According to HSE06-D3(BJ)//r2SCAN+rVV10 with a ωB97M-V cluster correction, the etch step (*Ge)SiCl3 → *GeCl + SiCl2(g) (SiCl2 leaving) on Ge(111), with one H on each top Ge atom (1.25 nm² cell) (remark: r2SCAN+rVV10 missed its lab check on desorption) has a ΔE_r (final state: separated products) of 2.20 eV.

According to r2SCAN meta-GGA, rhenium in place of an tungsten atom in amorphous Ru46W28N26 (unweighted average over sites) (remark: not checked against measurements; a learned potential made the glass; only 2 sites gave a value; sites were chosen for an easy hop of the host's atom) has an E_b(solute–V_W), neighbouring pair, positive for attraction of 0.21 eV, a vacancy exchange barrier with a neighboring W vacancy of 1.41 eV and a ΔE_a vs W self-diffusion, vacancy hop (barrier difference − binding) of -0.11 eV.

At the PBEsol on HSE06 geometries level, Au_In in cubic In2O3 (charge +1, spin 1/2, on the In site with 6 O at a mean 2.18 Å, about Ci symmetry) (remark: this charge is never the stable one) shows an integrated spin density summed over all Au sites of 0.35 electrons, an integrated spin density summed over all In sites of 0.01 electrons and an integrated spin density summed over all O sites of 0.64 electrons.

At the r2SCAN+rVV10 level, the reaction Ga-O + HCl → Ga-Cl + H-O of one molecule with one Ga-O bond in amorphous InGaZnO4 (at one 1.91 Å bond picked for a low transition state and for a low product, with the attacked Ga bonded to 5 O, and the leaving O to 3 Ga at angles of 125° and 131° to the bond) (remark: this method missed its lab check on reaction energies; a learned potential made the glass; other bonds change too; the search is unsure in glasses with a metal; the molecule falls apart with no barrier; includes a lasting rearrangement of the glass) shows a free energy change of the reaction at 25 °C with every gaseous species at 1 bar of -0.54 eV, a free energy change of the reaction at 400 °C with every gaseous species at 1 bar of 0.02 eV and a free energy change of the reaction at 900 °C with every gaseous species at 1 bar of 0.75 eV.

At the ωB97M-V/SMD//B3LYP-D4 level, the wet-etch reaction in which liquid water breaks the Ge-Ge bond of germanium modeled as a GeH2(GeH3)-GeH3 cluster (pure water, 4 explicit water molecules added, direct reaction, no adduct formed) (remark: this method missed its lab check) shows an E_el(reactant complex) − E_el(separated reactants) of -29.8 kJ mol⁻¹, an electronic energy of the first transition state relative to the separated reactants (Ge-O forms, Ge-Ge breaks and 2 H transfers) of 124.0 kJ/mol, an electronic energy of the intermediate (bond cleaved, new group on the center) relative to the separated reactants of 116.4 kJ mol⁻¹, a second-step (H transfer) transition-state electronic energy relative to the reactants at infinite separation of 118.9 kJ mol⁻¹ and an electronic energy of the exit-channel complex relative to the separated-reactant asymptote of -2.3 kJ mol⁻¹.

According to optB88-vdW//rev-vdW-DF2, the reaction Mo(PhEt)2* → Mo(PhEt)* + PhEt* on Mo(110) precovered with 9.1 NH per nm² (1.75 nm² cell, PhEt: ethylbenzene) (remark: the same calculation in rev-vdW-DF2 missed its lab check on clean surfaces' barriers; the program warned about an electronic state; the layer has a lower arrangement that the search missed; the path may rise further; only an estimate, as no saddle converged) has an activation energy from the adsorbed reactant of 1.82 eV.

According to harmonic transition-state theory on rev-vdW-DF2, the reaction RhH(CO)4* → RhH(CO)3* + CO* on Rh(111) precovered with 6.0 NH per nm² (1.01 nm² cell) (remark: this method missed its lab check on clean surfaces' barriers; a bond is so stretched that an adsorbate may be little more than its pieces; the layer rearranges into a higher form than its reference, and a lower one may exist; an adsorbed state may be short-lived; it may split as it lands; no saddle, as the path falls straight to the products; may be too fast, as any rise to the separated fragments isn't counted) has a log10 of the forward rate constant in s⁻¹ at 200 °C of 12.1, a log10 of the forward rate constant in s⁻¹ at 300 °C of 12.2 and a log10 of the forward rate constant in s⁻¹ at 400 °C of 12.3.

According to RPBE on rescaled r2SCAN geometries, the bound vacancy–argon pair in Ti in P63/mmc (p(Ar) = 1 bar, vacancies in thermal equilibrium, compound formation neglected) (remark: not checked against measurements) has a base-10 logarithm of the solid solubility of argon at 100 °C in atoms per matrix atom of -85.1, a base-10 logarithm of the solid solubility of argon at 400 °C in atoms per matrix atom of -49.4 and a base-10 logarithm of the solid solubility of argon at 800 °C in atoms per matrix atom of -32.8.

At the rev-vdW-DF2 level, SiH2Cl2 adsorbed on Si-terminated PtSi(011) (axes b < a < c) carrying 6.3 preadsorbed Cl per nm² (surface cell area 1.58 nm²) (remark: this method missed its lab check on clean surfaces; the surface itself rearranges) shows an adsorption energy ΔE_ads (exothermic negative) of -0.28 eV and an adsorption energy difference from the bare surface (positive if weaker) of 0.08 eV.

At the LAK with a full core hole on r2SCAN geometries level, an O atom (neighbours Ga at 1.93 Å (which has 6 O), Ga at 1.98 Å (5 O), In at 2.24 Å (6 O), In at 2.27 Å (6 O)) in a-In-Ga-O (cation ratio In:Ga = 3:1) (defect-free, melt-quenched sample 8, broadened by 1 eV, energy scale aligned to the experimental peak of ZnO) (remark: such values missed their lab check; a learned potential made the glass) shows an oxygen K-edge XAS onset (0.25 Mb cross-section threshold) of 532.48 eV, an O K-edge absorption centroid position in the 528–548 eV window of 538.91 eV, an O K-edge XANES peak energy (peak 1 of 3) of 534.4 eV, an energy position of oxygen K-edge XANES peak 2 of 3 of 539.3 eV and an O K-edge photoabsorption peak location (no. 3 of 3) of 541.1 eV.

At the r2SCAN on HSE06 geometries level, the (V_O–Al_La) defect complex in A-type La2O3 (charge -2, spin 1, on the O site with 4 La at a mean 2.39 Å, about C1 symmetry, nucleus: La with 6 O at 2.35 to 2.84 Å, 3.83 Å from the atom with the most spin) (remark: hardly checked against measurements for such a metal; the ground state is unsure; probably depends on the cell's size; the orbital term is left out, and may be large; the isotropic part lacks core polarization) shows a ¹³⁹La isotropic hyperfine coupling constant of 61.0 MHz and an anisotropic HF constant b of ¹³⁹La (defined by A∥ = a + 2b) of 2.61 MHz.

At the HSE06 on r2SCAN geometries level, an O atom (bonded to 1 In, 1 Ga and 1 Zn; 2.95 Å from the defect) at an O vacancy (charge 0; the missing O was bonded to 1 Ga and 3 Zn; nearest metals Zn at 1.5 Å, Ga at 1.6 Å, Zn at 2.0 Å, Zn at 2.7 Å and Zn at 3.5 Å) in amorphous In-Ga-Zn oxide (In:Ga:Zn = 1:3:6) (remark: such values missed their lab check; a learned potential made the glass) shows a ¹⁷O quadrupolar coupling constant C_Q of 5.73 MHz.